DD-PBE0 on HSE06 geometries gives F on C's site next to vanadium (V, which isn't a vacancy) on Si's site in 4H-SiC in P63mc (4H polytype, charge 0, spin 1, on the hexagonal site of Si and the quasi-cubic site of C, about Cs symmetry, nucleus: V with 1 F at 1.95 Å and 3 C at 1.99 to 2.01 Å, part of the defect and with the most spin) (remark: transition-metal guests' couplings missed their lab check; the orbital term is left out, and may be large) an isotropic ⁵¹V hyperfine coupling a of -55.4 MHz and an axial ⁵¹V hyperfine coupling b (A∥ = a + 2b) of -33.8 MHz.
DD-PBE0 on HSE06 geometries predicts that vanadium (V, which isn't a vacancy) on Si's site in β-Si3N4 in P63/m (charge -1, spin 1, about Cs symmetry, nucleus: V with 4 N at 1.88 to 1.94 Å, part of the defect and with the most spin) (remark: transition-metal guests' couplings missed their lab check; the orbital term is left out, and may be large) has an isotropic ⁵¹V hyperfine coupling a of -96.9 MHz and an axial ⁵¹V hyperfine coupling b (A∥ = a + 2b) of -17.6 MHz.